[r2SCAN-D4/SMD//B3LYP-D4 with no outer waters] the aqueous equilibrium [Ni(H2O)6]²⁺ + NO3⁻ ⇌ [Ni(NO3)(H2O)5]⁺ + H2O, ligand, in any protonation state: nitrate (remark: the same calculation in ωB97M-V/SMD missed its lab check; the method's mean absolute error on like measurements is 8.8 log units): log₁₀ K_bind (25 °C) = 3.9
[PBE0-D3(BJ)/SMD//B3LYP-D4 with no outer waters] complex formation step C2H3N3 + [Fe(C2H3N3)(H2O)5]³⁺ ⇌ [Fe(C2H3N3)2(H2O)4]³⁺ + H2O in aqueous medium, ligand, in any protonation state: 1,2,4-triazole (remark: the same calculation in ωB97M-V/SMD missed its lab check; the method's mean absolute error on like measurements is 8.8 log units): log₁₀ K_bind (25 °C) = 1.9
[DLPNO-CCSD(T)/CBS//B3LYP-D4 plus ωB97M-V/SMD solvation with no outer waters] the aqueous equilibrium [GaF2(H2O)4]⁺ + F⁻ ⇌ [GaF3(H2O)3] + H2O (remark: the same calculation in ωB97M-V/SMD missed its lab check; the method's mean absolute error on like measurements is 9.5 log units): log₁₀ K_bind (25 °C) = 19.0
[ωB97M-V/SMD//B3LYP-D4 with 12 explicit outer waters] conversion of [Ni(H2O)6]²⁺ to [Ni(C2H7NO)(H2O)4]²⁺ in water with uptake of one C2H7NO and loss of 2 H2O, ligand, in any protonation state: ethanolamine (remark: this method missed its lab check; the method's mean absolute error on like measurements is 1.8 log units): log₁₀ K_bind (25 °C) = 6.8, standard-state reaction Gibbs free energy (25 °C) = -38.7 kJ/mol
[ωB97M-V/SMD//B3LYP-D4 with no outer waters] aqueous ligand substitution [CoF5(H2O)]²⁻ + F⁻ → [CoF6]³⁻ + H2O (remark: this method missed its lab check; the method's mean absolute error on like measurements is 8.1 log units; a species may have a lower form): log₁₀ K_bind (25 °C) = 4.9, standard-state reaction Gibbs free energy (25 °C) = -28.1 kJ/mol
[ωB97M-V/SMD//B3LYP-D4 with 12 explicit outer waters plus a DLPNO-CCSD(T) correction found without them] reaction [In(H2O)6]³⁺ + C5H7O2⁻ ⇌ [In(C5H7O2)(H2O)4]²⁺ + 2 H2O in aqueous solution, ligand, in any protonation state: acetylacetonate (remark: the same calculation in ωB97M-V/SMD missed its lab check; the method's mean absolute error on like measurements is 2.3 log units): log₁₀ K_bind (25 °C) = 12.4
[r2SCAN-D4/SMD//B3LYP-D4 with no outer waters] complexation equilibrium [Pd(H2O)4]²⁺ + Cl⁻ ⇌ [PdCl(H2O)3]⁺ + H2O in water (remark: the same calculation in ωB97M-V/SMD missed its lab check; the method's mean absolute error on like measurements is 8.8 log units): log₁₀ K_bind (25 °C) = 18.3
[PBE0-D3(BJ)/SMD//B3LYP-D4 with no outer waters] aqueous-phase ligand substitution step [Fe(NH3)5(H2O)]²⁺ + NH3 ⇄ [Fe(NH3)6]²⁺ + H2O (remark: the same calculation in ωB97M-V/SMD missed its lab check; the method's mean absolute error on like measurements is 8.8 log units): log₁₀ K_bind (25 °C) = 1.9
[DLPNO-CCSD(T)/CBS//B3LYP-D4 plus ωB97M-V/SMD solvation with no outer waters] aqueous-phase conversion of [Ga(H2O)6]³⁺ to [Ga(HCO3)(OH)(H2O)4]⁺ by uptake of CO3²⁻ and loss of H2O, ligand, in any protonation state: carbonate (remark: the same calculation in ωB97M-V/SMD missed its lab check; the method's mean absolute error on like measurements is 9.5 log units): log₁₀ K_bind (25 °C) = 33.0
[ωB97M-V/C-PCM//B3LYP-D4 with no outer waters] the aqueous equilibrium [Ga(H2O)6]³⁺ + HS⁻ ⇌ [Ga(HS)(H2O)5]²⁺ + H2O, ligand, in any protonation state: sulfide (remark: the same calculation in ωB97M-V/SMD missed its lab check): log₁₀ K_bind (25 °C) = 20.9
[PBE0-D3(BJ)/SMD//B3LYP-D4 with 12 explicit outer waters] aqueous complexation reaction [Al(H2O)6]³⁺ + C7H5O2⁻ = [Al(C7H5O2)(H2O)5]²⁺ + H2O, ligand, in any protonation state: benzoate (remark: the same calculation in ωB97M-V/SMD missed its lab check; the method's mean absolute error on like measurements is 2.2 log units): log₁₀ K_bind (25 °C) = 3.9
[ωB97M-V/SMD//B3LYP-D4 with 12 explicit outer waters] aqueous-phase ligand exchange [Co(H2O)6]²⁺ + C6H4N3⁻ → [Co(C6H4N3)(H2O)5]⁺ + H2O, ligand, in any protonation state: benzotriazole (remark: this method missed its lab check; the method's mean absolute error on like measurements is 1.8 log units): log₁₀ K_bind (25 °C) = 4.0, standard-state reaction Gibbs free energy (25 °C) = -23.0 kJ/mol
[LC-ωPBE-D3(BJ)/SMD//B3LYP-D4 with no outer waters] the aqueous equilibrium [Mo(H2O)6]³⁺ + NH3 ⇌ [Mo(NH3)(H2O)5]³⁺ + H2O (remark: the same calculation in ωB97M-V/SMD missed its lab check; the method's mean absolute error on like measurements is 8.8 log units): log₁₀ K_bind (25 °C) = 9.0
[ωB97M-V/SMD//B3LYP-D4 with 12 explicit outer waters plus a DLPNO-CCSD(T) correction found without them] complexation equilibrium [ZrCl5(H2O)]⁻(aq) + Cl⁻(aq) ⇌ [ZrCl6]²⁻(aq) + H2O (remark: the same calculation in ωB97M-V/SMD missed its lab check; the method's mean absolute error on like measurements is 2.3 log units): log₁₀ K_bind (25 °C) = -4.8
[LC-ωPBE-D3(BJ)/SMD//B3LYP-D4 with no outer waters] the aqueous equilibrium [CrCl4(H2O)2]⁻ + Cl⁻ ⇌ [CrCl5(H2O)]²⁻ + H2O (remark: the same calculation in ωB97M-V/SMD missed its lab check; the method's mean absolute error on like measurements is 8.8 log units): log₁₀ K_bind (25 °C) = 0.5
[ωB97M-V/SMD//B3LYP-D4 with no outer waters] complexation equilibrium [Co(H2O)6]²⁺ + C3H2O4²⁻ ⇌ [Co(C3H2O4)(H2O)4] + 2 H2O in water, ligand, in any protonation state: malonate (remark: this method missed its lab check; the method's mean absolute error on like measurements is 8.1 log units): log₁₀ K_bind (25 °C) = 12.8, standard-state reaction Gibbs free energy (25 °C) = -72.9 kJ/mol
[PBE0-D3(BJ)/SMD//B3LYP-D4 with 12 explicit outer waters] the aqueous equilibrium [Sn(H2O)5]²⁺ + NH3 ⇌ [Sn(NH3)(H2O)5]²⁺ (remark: the same calculation in ωB97M-V/SMD missed its lab check; the method's mean absolute error on like measurements is 2.2 log units): log₁₀ K_bind (25 °C) = -0.9
[PBE0-D3(BJ)/SMD//B3LYP-D4 with 12 explicit outer waters] complex formation step NH2OH + [Ga(H2O)6]³⁺ ⇌ [Ga(NH2OH)(H2O)5]³⁺ + H2O in aqueous medium, ligand, in any protonation state: hydroxylamine (remark: the same calculation in ωB97M-V/SMD missed its lab check; the method's mean absolute error on like measurements is 2.2 log units): log₁₀ K_bind (25 °C) = 3.7
[ωB97M-V/C-PCM//B3LYP-D4 with no outer waters] aqueous equilibrium [SnCl3]⁻ + Cl⁻ ⇌ [SnCl4]²⁻ (remark: the same calculation in ωB97M-V/SMD missed its lab check): log₁₀ K_bind (25 °C) = -1.6
[DLPNO-CCSD(T)/CBS//B3LYP-D4 plus ωB97M-V/SMD solvation with no outer waters] the aqueous equilibrium [Pt(H2O)4]²⁺ + C6H4N3⁻ ⇌ [Pt(C6H5N3)(OH)(H2O)2]⁺ + H2O, ligand, in any protonation state: benzotriazole (remark: the same calculation in ωB97M-V/SMD missed its lab check; the method's mean absolute error on like measurements is 9.5 log units): log₁₀ K_bind (25 °C) = 25.9
[r2SCAN-D4/SMD//B3LYP-D4 with no outer waters] reaction [Cu(C2H3O2)(H2O)5]⁺ + C2H3O2⁻ ⇌ [Cu(C2H3O2)2(H2O)3] + 2 H2O in aqueous solution, ligand, in any protonation state: acetate (remark: the same calculation in ωB97M-V/SMD missed its lab check; the method's mean absolute error on like measurements is 8.8 log units): log₁₀ K_bind (25 °C) = 9.1
[ωB97M-V/SMD//B3LYP-D4 with 12 explicit outer waters plus a DLPNO-CCSD(T) correction found without them] the aqueous equilibrium [SnF2(H2O)4]²⁺ + F⁻ ⇌ [SnF3(H2O)3]⁺ + H2O (remark: the same calculation in ωB97M-V/SMD missed its lab check; the method's mean absolute error on like measurements is 2.3 log units): log₁₀ K_bind (25 °C) = 6.7
[LC-ωPBE-D3(BJ)/SMD//B3LYP-D4 with no outer waters] complexation equilibrium [TiF4(H2O)2]⁻(aq) + F⁻(aq) ⇌ [TiF5(H2O)]²⁻(aq) + H2O (remark: the same calculation in ωB97M-V/SMD missed its lab check; the method's mean absolute error on like measurements is 8.8 log units): log₁₀ K_bind (25 °C) = 8.5
[r2SCAN-D4/SMD//B3LYP-D4 with 12 explicit outer waters] aqueous complexation reaction [In(H2O)6]³⁺ + HO2⁻ = [In(HO2)(H2O)5]²⁺ + H2O, ligand, in any protonation state: peroxide (remark: the same calculation in ωB97M-V/SMD missed its lab check; the method's mean absolute error on like measurements is 1.9 log units): log₁₀ K_bind (25 °C) = 6.5
[ωB97M-V/SMD//B3LYP-D4 with no outer waters] the aqueous equilibrium [Cu(H2O)4]⁺ + CH2N5⁻ ⇌ [Cu(CH2N5)(H2O)] + 3 H2O, ligand, in any protonation state: 5-aminotetrazolate (remark: this method missed its lab check; the method's mean absolute error on like measurements is 8.1 log units): log₁₀ K_bind (25 °C) = 9.9, standard-state reaction Gibbs free energy (25 °C) = -56.4 kJ/mol
[r2SCAN-D4/SMD//B3LYP-D4 with no outer waters] the aqueous equilibrium [Hg(H2O)6]²⁺ + C6H4N3⁻ ⇌ [Hg(C6H5N3)(OH)(H2O)2]⁺ + 3 H2O, ligand, in any protonation state: benzotriazole (remark: the same calculation in ωB97M-V/SMD missed its lab check; the method's mean absolute error on like measurements is 8.8 log units): log₁₀ K_bind (25 °C) = 18.7
[LC-ωPBE-D3(BJ)/SMD//B3LYP-D4 with no outer waters] aqueous-phase ligand exchange [Ba(H2O)9]²⁺ + NO3⁻ → [Ba(NO3)(H2O)8]⁺ + H2O, ligand, in any protonation state: nitrate (remark: the same calculation in ωB97M-V/SMD missed its lab check; the method's mean absolute error on like measurements is 8.8 log units): log₁₀ K_bind (25 °C) = -1.1
[PBE0-D3(BJ)/SMD//B3LYP-D4 with no outer waters] the aqueous equilibrium [Ga(H2O)6]³⁺ + C6H5O7³⁻ ⇌ [Ga(C6H5O7)(H2O)3] + 3 H2O, ligand, in any protonation state: citrate (remark: the same calculation in ωB97M-V/SMD missed its lab check; the method's mean absolute error on like measurements is 8.8 log units): log₁₀ K_bind (25 °C) = 37.3
[DLPNO-CCSD(T)/CBS//B3LYP-D4 plus ωB97M-V/SMD solvation with no outer waters] [Au(H2O)2]⁺(aq) + C6H5N3(aq) ⇌ [Au(C6H5N3)(H2O)]⁺(aq) + H2O, ligand, in any protonation state: benzotriazole (remark: the same calculation in ωB97M-V/SMD missed its lab check; the method's mean absolute error on like measurements is 9.5 log units): log₁₀ K_bind (25 °C) = 10.8
[DLPNO-CCSD(T)/CBS//B3LYP-D4 plus ωB97M-V/SMD solvation with no outer waters] the aqueous equilibrium [SiF4(H2O)2] + F⁻ ⇌ [SiF5(H2O)]⁻ + H2O (remark: the same calculation in ωB97M-V/SMD missed its lab check; the method's mean absolute error on like measurements is 9.5 log units): log₁₀ K_bind (25 °C) = 23.1
[LC-ωPBE-D3(BJ)/SMD//B3LYP-D4 with no outer waters] complex formation step NH3 + [Ru(NH3)2(H2O)4]³⁺ ⇌ [Ru(NH3)3(H2O)3]³⁺ + H2O in aqueous medium (remark: the same calculation in ωB97M-V/SMD missed its lab check; the method's mean absolute error on like measurements is 8.8 log units): log₁₀ K_bind (25 °C) = 10.8
[PBE0-D3(BJ)/SMD//B3LYP-D4 with 12 explicit outer waters] the aqueous equilibrium [AuCl(H2O)] + Cl⁻ ⇌ [AuCl2]⁻ + H2O (remark: the same calculation in ωB97M-V/SMD missed its lab check; the method's mean absolute error on like measurements is 2.2 log units): log₁₀ K_bind (25 °C) = 5.9